Computed values

* thermal ALD of Mo on Mo(110) from Mo((CH3)3CN)2(N(CH3)2)2, then AlH3(N(CH3)3), doses: 10 Pa for 2 s then 100 Pa for 10 s, with 5 s purges: a mean-field microkinetic model on r²SCAN+rVV10//rev-vdW-DF2 (worse than guessing on published processes) (remark: this model missed its lab check; the model has no sink for the precursor's carbon, so any that stays limits growth; the cycles deposit an excess of the co-reactant's metal, with solid AlN favoured; the co-reactant alone keeps depositing its own metal) net areal density of Mo atoms added per cycle at 100 °C 0.00 atoms/nm², net areal density of Mo atoms added per cycle at 200 °C 0.00 atoms/nm², net areal density of Mo atoms added per cycle at 300 °C 0.00 atoms/nm², net areal density of Mo atoms added per cycle at 400 °C 0.030 atoms/nm²